Simulation summary

We ran r2SCAN+rVV10 on In$_2$SnSe(101) (space group I-42d) (Sn-terminated, with In and Sn beneath) and found that its vacuum work function is 4.63 eV.